CH3CHCH2(ads) → CH2CHCH2(ads) + H(ads) on Ni-terminated δ-Ni2Si(100) (axes b < a < c), Si-precovered at 13.4 nm⁻², 1.05 nm² cell / rev-vdW-DF2 (remark: the barrier may be too high, as the path starts above the reactants' lowest state; the surface itself rearranges) / C-H bond length in the transition state (breaking bond) 1.39 Å / magnitude of the TS imaginary frequency with the slab atoms held fixed 966 cm-1 / net atomic Bader charges summed over the adsorbate in the transition state -0.67 e / zero-point vibrational energy correction to the forward reaction barrier -0.18 eV
amorphous GaZnO_x (Ga/Zn = 5/1), Zn atom (bonded to 4 O; 3.80 Å from the defect) at an O vacancy holding one H (charge +1; as H on metal; the missing O was bonded to 3 Ga; nearest metals Ga at 1.7 Å, Ga at 2.3 Å, Ga at 2.5 Å, Ga at 2.9 Å and Ga at 3.3 Å) / r2SCAN (remark: not checked against measurements; a learned potential made the glass; without the cell's charged background, about 0.2 eV higher per unit of positive charge; with the core hole its sign may differ) / initial-state ΔBE(Zn 1s) vs. the Zn mean in the defect-free film -0.23 eV / initial-state Zn 1s core-level binding energy shift relative to the same atom in the defect-free structure 0.00 eV
amorphous HfO2 with 6.7 OH per nm², Cl atom (bonded to Si; accepting 2 H bonds from O) of intact adsorbed SiH3Cl, coverage 0.84 per nm² / PBEsol ΔSCF on r2SCAN+rVV10 geometries (remark: not checked against measurements; one small patch, and a learned potential made the glass; at best metastable, as a reacted form is lower) / EB(Cl 2p3/2) − EB(Cl 2p3/2, Cl bonded to Si in SiH3Cl gas) -3.49 eV
GaN, B(Ga)–Mn(Ga), charge +1, spin 3/2, about C1 symmetry, nucleus: Mn with 4 N at 1.87 to 1.94 Å, part of the defect and with the most spin / DD-PBE0 on HSE06 geometries (remark: transition-metal guests' couplings missed their lab check; the orbital term is left out, and may be large) / isotropic part of the manganese-55 hyperfine interaction -83.5 MHz / ⁵⁵Mn anisotropic hyperfine coupling b (A∥ = a + 2b) -23.8 MHz
amorphous InGaZnO4 cooled from the melt at 270 K/ps, O atom (bonded to 3 In and 1 Ga; to 2 In and 1 Ga without the defect; 3.63 Å from the defect) at an O vacancy with one H 3.6 Å away (charge -1; as H on metal; the missing O was bonded to 2 In and 1 Ga; the metals nearest to the vacant site are Zn at 1.5 Å, In at 1.9 Å, Zn at 2.1 Å, Zn at 2.6 Å and Ga at 3.0 Å) / HSE06 on r2SCAN geometries (remark: such values missed their lab check; a learned potential made the glass; metals trap two of the electrons, and in HSE06 such forms are almost never as stable as charge +1; includes a lasting rearrangement of the glass) / ¹⁷O quadrupole coupling C_Q (eQV_zz/h) 4.43 MHz
WSi2 (I4/mmm), free-standing 1.14 nm thick (110) film, 5 atomic layers, with 5.6 O atoms/nm² adsorbed in an ordered layer on the top face, 300 K, current along [1-10] / RPBE on rescaled r2SCAN geometries (remark: not checked against measurements) / ballistic electrical conductance per unit width with a rigid -0.2 eV shift of the Fermi level 5.81 G₀/nm / ballistic electrical conductance per unit width with a rigid -0.1 eV shift of the Fermi level 5.89 G₀/nm / ballistic electrical conductance per unit width with a rigid +0.1 eV shift of the Fermi level 5.15 G₀/nm / ballistic electrical conductance per unit width with a rigid +0.2 eV shift of the Fermi level 4.96 G₀/nm
the reaction SiH3CH3* → SiH2CH3* + H* on Si-terminated TaSi2(10-12) precovered with 17.7 Ta per nm², 1.53 nm² cell / optB88-vdW//rev-vdW-DF2 (remark: the same calculation in rev-vdW-DF2 missed its lab check on clean surfaces' barriers; the layer has a lower arrangement that the search missed; further bonds break past the saddle) / Ea,app (from the gas-phase reactant) -2.40 eV / change in transition-state energy from the clean surface, with both energies relative to the gas -1.81 eV
ordered Ga0.75Al0.25P (P-43m, no. 215), F(P), an ordered alloy / DD-RSH-CAM (remark: a charge may not be stable) / (0/2-) level relative to the valence band maximum 2.20 eV / (0/2-) level's depth below the conduction band minimum 0.18 eV
the reaction SiH3CH3* → SiH2CH3* + H* on Ni/Si-terminated NiSi(111) precovered with 1.9 Me-amd per nm², 1.54 nm² cell, Me-amd: N,N'-dimethylacetamidinate / optB88-vdW//rev-vdW-DF2 (remark: the same calculation in rev-vdW-DF2 missed its lab check on clean surfaces' barriers; the search may have missed a lower arrangement of the layer; the clean surface's cell may differ in width; it binds differently on the clean surface) / change in transition-state energy from the clean surface, with both energies relative to the gas 0.11 eV
Ni(CH3CH(CH2)CH3)Cl adsorbed on Al-terminated Ni2Al3(10-11) / rev-vdW-DF2 (remark: this method missed its lab check) / ΔEf [Ni(s), CH4(g), HCl(g), H2(g) reference] -0.38 eV
CHCC* → CH* + C2* on aluminum-terminated D0₂₃-phase ZrAl3(110) / r2SCAN+rVV10//rev-vdW-DF2 (remark: the same calculation in rev-vdW-DF2 missed its lab check) / energy barrier for the surface reaction from the adsorbed initial state 1.61 eV
non-crystalline In–Ga–Zn oxide with [In]:[Ga]:[Zn] = 2:3:1, O atom (bonded to 1 In and 2 Ga; 2.33 Å from the defect) at an O vacancy (charge +2; the missing O was bonded to 4 In; nearest metals In at 2.2 Å, In at 2.4 Å, In at 2.6 Å, Ga at 2.7 Å and In at 2.8 Å) / r2SCAN (remark: such values missed their lab check; a learned potential made the glass) / ¹⁷O quadrupole coupling C_Q (eQV_zz/h) 4.45 MHz / EFG tensor asymmetry 0.27
hydrogen-occupied oxygen vacancy (one H) in a-In-Al-Zn-O, metal atomic ratio In:Al:Zn = 3:1:2, Fermi level at the conduction band minimum, against ½O2 and ½H2 / HSE06 (remark: a learned potential made the glass; not checked against measurements; some of its traps are shallow in r2SCAN, and may ionise in a larger cell; at some sites another trap is over 1 eV lower) / standard deviation of the formation energy over sites, charge state -1 0.67 eV
amorphous InGaO_x (In/Ga = 2/1), 108 O atoms, defect-free, quenched sample 3 / HSE06 on r2SCAN geometries (remark: such values missed their lab check; a learned potential made the glass) / all-site mean magnitude of C_Q (e²qQ/h) for ¹⁷O 3.71 MHz / average absolute ¹⁷O NQCC (C_Q) across the 52 sites bonded to 3 metal cations 4.97 MHz / average absolute ¹⁷O NQCC (C_Q) across the 54 sites bonded to 4 metal cations 2.55 MHz
O vacancy with added F near the SiO2/Si(001) interface (model 3), 0.4 Å into the amorphous SiO2 from interface 1 / HSE06 (remark: one site in one model; the passivant doesn't stay bonded at the defect; its rebonding leaves an atom further out short of a bond; its depth differs with its charge; this method missed its lab check) / isotropic part of the 29Si hyperfine tensor at the atom with the largest spin, charge state 0 -255.1 MHz
interstitial O atom in the vicinity of the a-La2O3/a-SiO2 interface, 2.7 Å into the amorphous La2O3 from interface 1, bonded to 2 La + 1 O at charge 0, bonded to 3 La + 1 Si at charge -2 / TASK (remark: one site in one model; a metastable level in HSE06; the same calculation in HSE06 missed its lab check) / (0/-1) charge transition level above the a-La2O3 VBM 1.15 eV
TaN (P-6m2, no. 187), Be(Ta) / r2SCAN / QTAIM atomic charge q(Be) 1.64 e / magnetic moment on the Be atom 0.02 μB / d_min(Be-N) 1.84 Å / d_min(Be-Ta) 2.32 Å
La- and Ta-codoped o-Hf0.5Zr0.5O2 (Pca2₁), La at 6.25% and Ta at 6.25% of the cation sublattice, (001) film at +2% biaxial strain, one quasi-random Hf14Zr14La2Ta2O64 cell / r2SCAN+rVV10 / effective coordination number of Ta 6.1 / mean bond length of tantalum atoms 2.038 Å / effective coordination number of O 3.2 / mean bond length of oxygen atoms 2.145 Å
InP (F-43m, no. 216), Mg on In's site at the P core of the 30° Shockley partial, Burgers vector 1/6⟨112⟩, line along ⟨110⟩, glide plane (111), core structure: glide set, with its core atoms paired along the line, one defect per 16.7 Å of line / HSE06 on r2SCAN geometries (remark: the same calculation in r2SCAN missed its lab check in Si; includes the potential of a charged line, which depends on the cell) / defect–dislocation interaction energy at defect charge q = -1, with attraction counted as positive 0.41 eV
reaction Rh(acac)(cod)* → Rh(cyclo[CH2CH2CHCHCH2CHCHCH])(acac)* + H* on Rh(211) precovered with 11.2 H per nm², 1.78 nm² cell, acac: acetylacetonate, cod: 1,5-cyclooctadiene / harmonic transition-state theory on RPBE//rev-vdW-DF2 (remark: may be too fast, as any rise to the separated fragments isn't counted; the reactant is unbound in this method, so this means little) / log10(kf/s⁻¹) at 200 °C 6.9 / log10(kf/s⁻¹) at 300 °C 8.0 / log10(kf/s⁻¹) at 400 °C 8.8
initially clean buckled-dimer Si(100)-p(2×2) with 13.5 F atoms added per nm², one impact of a neutral 35 eV Ar atom, incident along the normal, on a line that passes 0.72 Å from F 1.0 Å above the top and 1.81 Å from Si 0.2 Å below the top, slab at 0 K / r2SCAN+rVV10 on r2SCAN geometries (remark: not checked against measurements; one trajectory, not a mean) / post-impact energy of the relaxed slab and all species leaving it, kinetic energy excluded, with respect to the original slab and the isolated projectile 5.89 eV
α-quartz SiO2 (P3221), P on Si's site next to S on O's site, charge 0, spin 1/2, about C1 symmetry / PBEsol on HSE06 geometries (remark: this charge is never the stable one) / N↑ − N↓ summed over all O atoms 0.25 electrons / N↑ − N↓ summed over all P atoms 0.39 electrons / N↑ − N↓ summed over all S atoms 0.33 electrons / N↑ − N↓ summed over all Si atoms 0.02 electrons
Ge, Al(Ge)–In(Ge), net spin 1 μB at charge -1 and 0 μB at charge -2 / r2SCAN (remark: the pair isn't bound at some charges) / ΔQ in the one-dimensional configuration coordinate diagram (-1/-2) 2.06 amu^½ Å / peak atomic displacement for the -1/-2 charge-state pair 0.09 Å
corundum (Al2O3), Pt(Al), charge -1, spin 1, about C3 symmetry, nucleus: Al with 6 O at 1.89 to 1.95 Å, 2.71 Å from the atom with the most spin / DD-PBE0 on HSE06 geometries (remark: the isotropic part lacks core polarization) / isotropic component of the aluminum-27 hyperfine interaction -3.31 MHz / b(²⁷Al) = (A∥ − A_iso)/2 0.67 MHz
non-crystalline In2O3, O atom (neighbours In at 2.12 Å (which has 4 O), In at 2.15 Å (6 O), In at 2.32 Å (6 O), In at 2.35 Å (6 O); 3.56 Å from the defect) at interstitial H (charge -1; as H on metal; nearest metals In at 2.0 Å, In at 2.1 Å, In at 2.4 Å, In at 2.8 Å and In at 3.3 Å) / LAK ΔSCF on r2SCAN geometries (remark: not checked against measurements; a learned potential made the glass; usually not the lowest form at this charge; without the cell's charged background, about 0.2 eV higher per unit of positive charge) / O 1s core-level binding energy shift relative to the O average in the defect-free film 0.02 eV
transition state for S diffusion into Ti(0001), 1.9 S atoms/nm², between its most stable site up to 2.15 Å deep and that 2.15 to 4.3 Å deep / rev-vdW-DF2 (remark: magnetic, but relaxed without spin) / vibrational wavenumber of S in the frozen host (lower of two modes normal to the path) 379 cm-1 / S local vibrational mode (LVM) frequency, higher of two normal to the migration path, host frozen 420 cm-1
the gas-phase oxidative addition WCp2 + HI → WHCp2I / PBE0-D3(BJ)//ωB97X-D3(BJ) (remark: the same calculation in ωB97M-V missed its lab check on transition metals' reaction enthalpies; strong spin-orbit coupling is left out) / enthalpy of reaction at 298 K -244.3 kJ mol⁻¹
GaAs, Mo(i), in its lowest form at each charge / DD-r2SCAN / (+/0) level relative to the valence band maximum 0.83 eV / dε(+1/0)/dP, referenced to the VBM -14 meV/GPa / pressure coefficient of the (+1/0) transition level relative to the conduction band, as depth below the CBM 128 meV/GPa
non-crystalline In–Ga–Zn oxide with [In]:[Ga]:[Zn] = 2:1:2, O atom (bonded to 1 In, 1 Ga and 2 Zn; 2.51 Å from the defect) at an O vacancy with one H 2.9 Å away (charge -1; as H on metal; the missing O was bonded to 2 Ga and 1 Zn; the metals nearest to the vacant site are In at 2.1 Å, In at 2.1 Å, Zn at 2.2 Å, Zn at 3.3 Å and Ga at 3.4 Å) / r2SCAN (remark: such values missed their lab check; a learned potential made the glass; it may ionize in a larger cell; metals trap two of the electrons, and in HSE06 such forms are almost never as stable as charge +1; includes a lasting rearrangement of the glass) / ¹⁷O quadrupole coupling C_Q (eQV_zz/h) 4.17 MHz / EFG tensor asymmetry 0.60
MoBr4 adsorbed on the Si-terminated Mo3Si(110) surface precovered with 8.9 Si atoms/nm², 1.35 nm² cell / RPBE//rev-vdW-DF2 (remark: the same calculation in rev-vdW-DF2 missed its lab check on clean surfaces; an adsorbed state may be short-lived; it may split as it lands) / weakening of adsorption relative to the clean surface (positive if weaker) 0.94 eV
one Y atom on a free-standing octahedral (1T) PtS2 monolayer missing one S atom from the upper face and a nearest S atom from the lower face, where it lands / r2SCAN+rVV10 (remark: this method missed its lab check) / d⊥ from the sheet mid-plane 1.54 Å
bare Ru(0001) surface, band of the Ru-C stretch of CH bonded to two C and Ru (one mode per cell) at the reacting site after the step RuCp2 → C10H9Ru* + H* (RuCp2 dissociates at a C-H bond of a ring), 1.0 nm² cell / PBEsol (remark: not checked against measurements; the product may have lower forms) / integrated IR absorption intensity per cell, polarised along the surface normal 0.4 km/mol